DFT results

Crystal  Space group  Case  Functional  Remark  Result
ordered Al1.5Ga0.5S3  R3, no. 146  ε_[0001] = +2.25%, uniaxial  PBE  -  a-axis length 6.082 Å; cell length c 16.92 Å; theoretical density 3.153 g cm⁻³; mean distance to the closest neighbouring atom 2.402 Å; d_min(S–first shell) 2.394 Å; first-shell S bond distance (max.) 2.595 Å
CrMoN2  P-3m1  +1.5% biaxial strain in the (0001) plane  PBE  doubtful  volume per atom 9.3 A^3/atom
GeSi2N4  R3m, no. 160  -  PBEsol  -  theoretical direct band gap 2.660 eV
Ni3Fe  I4/mmm  +2.4% biaxial strain in the (001) plane  PBEsol  -  strain perpendicular to the (001) plane -2.861 %